DFT results

[PBEsol] La2Ru2Zn (#71) (remark: without LO-TO splitting): highest zone-center phonon frequency = 223 cm-1
[PET-OMat-S (machine-learned potential)] ordered HgS0.75Te0.25 (#31): volume = 29 Å³/atom
[r2SCAN] ordered Sc0.75Al0.25N (#166): volume = 11 Å³/atom
[r2SCAN] ordered Au2AgZn0.5Cd0.5 (#139), +3% uniaxial deformation along [110], cell otherwise fixed: mean distance to the nearest neighbour = 2.877 Å, shortest distance from Zn to its first shell of neighbours = 2.856 Å, longest distance from Zn to its first shell of neighbours = 3.058 Å
[r2SCAN] Mg2SnTe3 (#71): mean electron effective mass = 0.26 m_e
[rVV10] TaS2 (R-3m): lattice constant a = 3.404 Å, lattice constant c = 18.25 Å, density = 6.667 g/cm³, mean distance to the nearest neighbour = 2.498 Å; vs expt.: TaS2 (hexagonal): density 6.86 g/cm³ (298 K)
[AM05] ScIn2Al (#119): formation energy = -0.3 eV/atom
[PBEsol] Sr2AgAuO4 (#12): lattice constant a = 7.182 Å, lattice constant b = 9.503 Å, lattice constant c = 3.591 Å, density = 7.374 g/cm³, mean distance to the nearest neighbour = 2.155 Å, β of the conventional cell = 91.17 °
[HISS+SOC] ordered AlP0.75Sb0.25 (#25): volume = 22 Å³/atom
[r2SCAN] PtSSe (#164): calculated smallest direct gap = 0.778 eV
[r2SCAN+rVV10] Ba2LiAuAs2 (#187), (10-10) biaxial strain, ε = +1%: volume = 27 Å³/atom
[GFN1-xTB (tight binding)] B2PN (Amm2) (remark: doubtful: it relaxed to a cell whose proportions differ from the given one's by over 8%): volume = 12 Å³/atom
[HSE06] Fe3CuNi2Ge2 (#69) (remark: doubtful): lowest optical phonon at the zone centre (negative if imaginary) = 64.91 cm⁻¹
[DD-r2SCANH] ordered Cs1.5K0.5AuAs0.5P0.5 (#6): calculated smallest direct gap = 1.872 eV
[PBEsol] LaAlGe2 (#164): lowest optical phonon at the zone centre (negative if imaginary) = 69.22 cm⁻¹, resistivity from phonons at 300 K (in the basal plane) = 51.00 μΩ cm, resistivity from phonons at 300 K (along c) = 253.1 μΩ cm, electron-phonon coupling constant λ = 0.712, electrons' mean free path at 300 K = 3.638 nm
[SevenNet-0 (machine-learned potential)] SnSi3CGe3 (#6): bulk modulus = 61 GPa